First-principles data

An In atom (bonded to 6 O; to 5 O without the defect; 3.96 Å from the defect) at interstitial H (charge +1; as a hydroxyl; nearest metals Ga at 2.5 Å, In at 2.6 Å, Ga at 2.6 Å, Ga at 2.7 Å and In at 2.8 Å) in amorphous In-Ga oxide (In:Ga = 1:5) was studied in r2SCAN meta-GGA (remark: not checked against measurements; a learned potential made the glass; without the cell's charged background, about 0.2 eV higher per unit of positive charge; with the core hole its sign may differ), where its In 1s XPS binding energy shift (initial-state approximation) referenced to the mean of all In sites in the defect-free film equals -0.23 eV and its initial-state chemical shift of the In 1s XPS binding energy from the same atom's defect-free value equals 0.05 eV. interstitial H in a non-crystalline In-Hf-Zn mixed oxide (In:Hf:Zn = 3:1:2 by moles of metal) (mean over samples) was studied in HSE06 hybrid DFT (remark: a learned potential made the glass; the activation energy is too high, to judge by measurements on In-Ga-Zn oxides), where its Em (long-range, from the deepest site), q = +1 equals 1.31 eV. Within rev-vdW-DF2, CH₂C(CH)NH adsorbed on the Al/Cu-terminated (101) surface of θ-CuAl₂ (remark: a pose that displaces a surface atom is lower) is found to have a nearest-neighbour C_ads–Cu_surf distance of 2.02 angstrom, a nearest-neighbour C_ads–Al_surf distance of 2.05 angstrom, a nearest-neighbour N_ads–Al_surf distance of 1.88 angstrom, a C–H bond distance in the adsorbate of 1.10 angstrom, a longest C-C bond length in the adsorbate of 1.46 angstrom and a C–N bond distance in the adsorbate of 1.35 angstrom. The reaction Sn-O + CH3OH → Sn-OCH3 + H-O of one molecule with one Sn-O bond in amorphous SnO2 (at one 1.92 Å bond picked for a low transition state, with the attacked Sn bonded to 6 O, and the leaving O to 2 Sn at an angle of 140° to the bond) was studied in r²SCAN+rVV10 (remark: this method missed its lab check on reaction energies; a learned potential made the glass; other bonds change too; the search is unsure in glasses with a metal; the attacked bond doesn't fully break), where its net reaction energy E_rxn (reference: molecule in vacuum and empty glass matrix, negative values favorable) equals 0.52 eV. The band of the O-H stretch of weakly hydrogen-bonded OH bonded to Si (the higher in wavenumber of 2 such; 3 modes per cell) at the reacting site before the step O-H* + RuCpEt(CO)2 → O-Ru(C5H5)(CO)2* + C2H6 on SiO₂(101) (α-cristobalite, 4.9 single silanols/nm²) (simulation cell of 1.6 nm²) was studied in rev-vdW-DF2, where its mean bond distance of the stretching bonds equals 0.976 angstrom. Within r²SCAN+rVV10, calcium- and niobium-codoped wurtzite GaN, with 16.7% and 8.33% of cation sites occupied, respectively (stress-free, one Ga₃₆Ca₈Nb₄N₄₈ SQS, homogeneous ferroelectric reversal along the path through the layered-hexagonal nonpolar reference) is found to have an average relative displacement of anions and cations on polarization reversal of 1.255 angstrom and an effective charge of an anion over its travel of -3.04 e. An O atom (bonded to 3 Ga and 1 Zn; to 2 Ga and 1 Zn without the defect; 3.28 Å from the defect) at an O vacancy (charge 0; the missing O was bonded to 2 Ga and 1 Zn; nearest metals Ga at 1.5 Å, Ga at 1.7 Å, Ga at 3.5 Å, Ga at 3.6 Å and Zn at 3.6 Å) in a-Ga-Zn-O (cation ratio Ga:Zn = 1:1) was studied in r2SCAN meta-GGA (remark: such values missed their lab check; a learned potential made the glass; includes a lasting rearrangement of the glass), where its C_Q(¹⁷O) equals -1.34 MHz and its asymmetry ηQ of the quadrupole coupling tensor equals 0.51. Within RPBE on rescaled r²SCAN geometries, He at a vacancy trap on the Si sublattice of CoSi (cobalt monosilicide) (space group P2₁3, No. 198) (He with 7 Co and 6 Si neighbors, including vacancy formation, chemical potentials from gaseous He and pure Si) (remark: not checked against measurements) is found to have a dissolution energy neglecting zero-point vibrations of 4.58 eV and a solution energy E_sol with r²SCAN ZPE of 4.68 eV. Within r2SCAN meta-GGA, a Zn atom (bonded to 3 O; to 4 O without the defect; 2.53 Å from the defect) at an O vacancy with one H 2.8 Å away (charge -1; as H on metal; the missing O was bonded to 2 Ga and 2 Zn; the metals nearest to the vacant site are Ga at 1.5 Å, Ga at 1.6 Å, Zn at 2.5 Å, Zn at 2.8 Å and Ga at 3.6 Å) in amorphous InGaZnO4 of low density (5.24 g/cm³) (remark: such values missed their lab check; a learned potential made the glass; metals trap two of the electrons, and in HSE06 such forms are almost never as stable as charge +1) is found to have a ⁶⁷Zn C_Q of 53.4 MHz and an asymmetry ηQ of the quadrupole coupling tensor of 0.46. An ordered monolayer of the alkyne C8H6 (R-C≡CH → RCC* + ½ H2, R = phenyl) on clean Cu(100) (2-molecule cell, 3.94 molecules/nm²) was studied in optB88-vdW on rev-vdW-DF2 geometries (remark: not checked against measurements; noisy by about 0.05 eV), where its substrate work function before coating equals 4.86 eV. a bilayer of SnSSe (Se-Sn-S from the bottom) on SnSSe (S-Sn-Se from the bottom) in AbC AcB stacking (anion positions in capital letters, lowest atomic plane first) was studied in r²SCAN+rVV10 (remark: not checked against measurements), where its vertical distance between the nearest atomic planes of adjacent layers equals 3.178 angstrom, its dipole potential step (upper vacuum relative to lower vacuum) equals 3.0 mV, its rigid-layer shear mode frequency equals 16.5 1/cm, its rigid-layer LBM frequency equals 28.3 1/cm, its V_top − V_bottom (mean electrostatic potential at each layer's atoms) equals 2.9 mV and its electron transfer from the bottom layer to the top layer equals 0.08 ×10¹² cm⁻². Within optB86b-vdW on r²SCAN geometries, interstitial rhodium diffusion in Hf (hafnium) (space group P6₃/mmc, No. 194) (remark: the same calculation in r2SCAN missed its lab check) is found to have a maximum saddle-point energy along the path, referenced to the guest atom on a substitutional site of 1.87 eV. Within RPBE//r²SCAN+rVV10, the reaction O(surface) + 2 HCl(g) → 2 Cl(surface) + H2O(g) on SrO-terminated (001) face of tetragonal SrTiO₃, bare to begin with, after each of 2.5 O per nm² is replaced by 2 Cl (cell area 1.21 nm²) (remark: not checked against measurements; a rebuilt layer, which a real surface needn't reach) is found to have a mean ΔE_rxn from zero up to this coverage of -2.86 eV and a coverage-averaged reaction energy, 0.8 nm⁻² → this coverage of -2.62 eV. Within PBEsol ΔSCF on HSE06 geometries, a Zn atom (bonded to 3 O at 1.97 to 2.16 Å and 1 Zn at 2.81 Å; 1.8 Å from the defect's centre; 2.9 Å into the amorphous InGaZn4O7 from the interface) at an O vacancy (charge 0; 2.2 Å into the amorphous InGaZn4O7 from the interface) in a stack of amorphous Al₂O₃ on an amorphous InGaZn₄O₇ substrate (remark: atoms' shifts narrowly missed their lab check; one small model of the interface) is found to have a change in the same atom's Zn 2p binding energy on introducing the defect of 0.14 eV, a Zn 2p initial-state shift referenced to the same atom without the defect of 0.68 eV and a final-state relaxation contribution to the Zn 2p BE shift vs. the same atom with no defect of -0.54 eV. ScAl (space group Pm3̄m, No. 221) was studied in r2SCAN meta-GGA, where its lattice constant a equals 3.371 angstrom. Within HSE06 ΔSCF on r²SCAN+rVV10 geometries, an O atom (in CH3O; bonded to C, and to 2 Zr of the surface) of reacted MeOH (split into CH3O (on Zr) and H (on O)) on bare monoclinic ZrO2(001) (coverage 0.93 per nm²) (remark: not checked against measurements; the surface is metastable, as it has a lower form; other products may be lower) is found to have an O 1s core-level shift (CLS) with respect to O bonded to H and C in gas-phase MeOH of -2.15 eV. the fragmentation of surface-bound SiBr₃CH₃ into SiBr₃ and CH₃ adsorbates on ZrSi₂(021) (Si as the terminating layer, unit cell edges c < a < b) was studied in r²SCAN+rVV10//rev-vdW-DF2 (remark: not checked against measurements), where its ΔEr (each adsorbed species calculated separately) equals -1.32 eV. The reaction As2(g) → As2* (adsorption of a growth species) on bare c(4×4)β-reconstructed AlAs(001) surface (surface supercell of 1.28 nm²) was studied in HSE06-D3(BJ)//r²SCAN+rVV10 (remark: not checked against measurements; a bond of the slab itself opens; includes a rearrangement of the surface), where its adsorption energy E_ads (negative if bound) equals -1.54 eV. A nearest-neighbor Al_C–N_C pair in C (carbon) (space group Fd3̄m, No. 227) (charge +1, spin 1/2, about Cs symmetry, nucleus: C with 4 C at 1.49 to 1.56 Å, 1.49 Å from the atom with the most spin, mean of 2 alike) was studied in r²SCAN on HSE06 geometries (remark: probably depends on the cell's size; in a test radical the isotropic part was over 25% off the all-electron value), where its isotropic HFCC for ¹³C equals -4.40 MHz and its ¹³C anisotropic hyperfine parameter b (A∥ = a + 2b) equals 1.85 MHz. polar o-ZrO₂ co-doped on the cation sublattice with Sc (9.38%) and V (9.38%) (cell relaxed to zero stress, single Zr₂₆Sc₃V₃O₆₄ SQS, all units switched together through Pbcm, oxygen penetrating the cation planes) was studied in r2SCAN meta-GGA (remark: the same calculation in r2SCAN+rVV10 missed its lab check; real films switch at far lower fields), where its intrinsic Ec from the steepest slope of the path (forward) equals 14.4 MV/cm and its backward-switching intrinsic Ec, from the steepest gradient of the energy–polarization path equals 10.9 MV/cm. Within HSE06 on r²SCAN geometries, a Zn atom (bonded to 4 O at 1.90 to 2.03 Å) in a-Ga-Zn-O (cation ratio Ga:Zn = 1:5) (quenched, defect-free, sample ID 5) (remark: such values missed their lab check; a learned potential made the glass; the sign means little, as η is near 1) is found to have a ⁶⁷Zn C_Q of -18.1 MHz. SiH₃Cl on Si-terminated NbSi₂(101̄2) with 9.1 Cl atoms per nm² preadsorbed (A = 1.53 nm²) was studied in rev-vdW-DF2 (remark: this method missed its lab check on clean surfaces; the surface itself rearranges; the layer rearranges into a lower form than its reference; an adsorbed state may be short-lived; the layer has a lower arrangement that the search missed; the search may have missed a lower arrangement of the layer; may include a further rebuilding of the surface), where its adsorbate binding energy (negative = attractive) equals -0.29 eV. Within r²SCAN on HSE06 geometries, a nearest-neighbor Y_Hf–Cuᵢ pair in monoclinic hafnium dioxide (space group P2₁/c, No. 14) (charge +1, spin 1/2, about C1 symmetry, nucleus: Cu with 4 O at 1.90 to 1.92 Å and 2 Hf at 2.55 Å, part of the defect and with the most spin) (remark: not checked against measurements) is found to have an e²Qq/h for ⁶³Cu of 8.66 MHz. Within ωB97M-V/C-PCM//B3LYP-D4, the hydrolytic cleavage of the Si-C bond in aqueous Si(OH)₃-CH₃ (a cluster representing a low-k OSG dielectric) (no added explicit water, 1 mol L⁻¹ etchant, direct reaction path bypassing any adduct) (remark: this method missed its lab check) is found to have a reactant-complex free energy at 25 °C, referenced to the free reactants of 7.8 kJ/mol, a Gibbs energy of the transition state relative to the separated reactants (Si-O forming, Si-C breaking and H transfer, 25 °C) of 211.0 kJ/mol and a G(product complex) − G(separated reactants) at 25 °C of -80.8 kJ/mol. Mo3Si (space group Pm-3n) (Cr3Si-type structure, in shear on (001) along [110], other stresses relaxed) was studied in RPBE (remark: not checked against measurements), where its engineering shear strain at peak shear stress equals 28 %. Within LAK on r²SCAN geometries, an O atom (neighbours Ga at 1.92 Å (which has 3 O), Zn at 1.96 Å (4 O), In at 2.06 Å (5 O), In at 2.31 Å (5 O); 2.42 Å from the defect) at an O vacancy with one H 2.9 Å away (charge 0; as H on metal; the missing O was bonded to 2 In, 1 Ga and 1 Zn; the metals nearest to the vacant site are Ga at 1.6 Å, In at 2.2 Å, In at 2.3 Å, Zn at 2.4 Å and Ga at 3.2 Å) in amorphous In-Ga-Zn oxide (In:Ga:Zn = 3:1:1) (remark: a learned potential made the glass; the structure isn't a minimum in HSE06; it may ionize in a larger cell; this form is never the stable one in HSE06) is found to have an integrated s spin density within the atom's PAW sphere of 0.007 electrons and a p spin population ρp inside the atom's PAW sphere of 0.071 electrons. Within PBEsol on HSE06 geometries, a Ruᵢ center in 4H-silicon carbide (4H polytype, charge -1, spin 1/2, about C1 symmetry, nucleus: C with 3 Si at 1.76 to 1.95 Å and 1 Ru at 2.00 Å, 2.0 Å from the atom with the most spin) is found to have an isotropic HFCC for ¹³C of 28.5 MHz, a ¹³C anisotropic hyperfine parameter b (A∥ = a + 2b) of 23.1 MHz and a site spin magnetisation (Voronoi-cell integration) of 0.257 electrons. The etch step (*Si)2(*SiH)Si• + CH3F(g) → (*Si)2(*SiH)SiF + CH3(g) (the dangling bond taking F from CH3F) on silicon (100) surface in the 2×1 reconstruction with one hydrogen atom at each end of every dimer (in-plane cell area of 1.18 nm²) was studied in r²SCAN+rVV10 (remark: its k-points omit Γ, so the gap may be too wide), where its E_HOMO − E_vac of the slab before reaction equals -5.10 eV, its energy of the lowest unoccupied state of the initial slab, referenced to vacuum equals -3.97 eV and its highest occupied energy level of the slab relative to vacuum after the reaction step and removal of any gaseous product equals -5.44 eV. HCl-mediated W–O bond scission in the WO₃ model cluster WO₂(OH)-OWO₂OH in water (reactants plus 3 explicit H2O, preformed etchant complex conc. 1 M, incoming group attaches to the metal first) was studied in ωB97M-V/SMD//B3LYP-D4 (remark: this method missed its lab check; includes the metal's uptake of water; the metal may hold too few waters; forms with a further bridge, which can be much lower, were left out), where its reactant-complex free energy at 25 °C, referenced to the free reactants equals -32.4 kJ/mol, its ΔG(separated reactants → intermediate) at 25 °C, with the bond still intact and a new ligand other than water on the metal equals -53.5 kJ/mol, its ΔG‡(TS2) with respect to the separated reactants for W–O bond scission at 25 °C equals -6.8 kJ/mol and its G(product complex) − G(separated reactants) at 25 °C equals -22.6 kJ/mol. the decomposition of surface-bound HCHO to surface-bound HCO and H on Ru(0001) with 2.9 coadsorbed CH₂CHCH₂ per nm² (A = 1.02 nm²) was studied in harmonic transition-state theory on RPBE//rev-vdW-DF2 (remark: an adsorbed state may be short-lived), where its log10(k_rev/s⁻¹) at 300 °C, per site at unit coverages equals 9.0. interstitial O near the interface of SiO2 on Si3N4 (1.4 Å into the amorphous Si3N4 from interface 2, bonded to 2 Si at charge +2, bonded to 2 Si at charge -2) was studied in TASK (remark: one site in one model; includes a wider rearrangement of the stack; its depth differs with its charge; the same calculation in HSE06 missed its lab check), where its defect effective U parameter centered on charge state 0 equals 0.10 eV. Within LDA + Landauer transport, Mn at a symmetric tilt GB (Σ11, GB plane (113), rotation axis [11̄0]) in Mo (bcc) (substitutional solute on the Mo site, 3.04 atoms nm⁻²) (remark: the same calculation in r2SCAN missed its lab check on pure metals' clean boundaries; the functionals differ widely on the added resistance; what a magnetic solute adds depends strongly on the functional; the functionals differ on the solute's moment; may not be converged; its magnetic state is unsure) is found to have a ΔRA relative to the clean boundary of 0.051 fΩ m², a specific resistance of 0.853 fΩ m², a mean electron reflectivity of 52.1 % and a Landauer G/A of 0.6106 ×10¹⁵ S/m².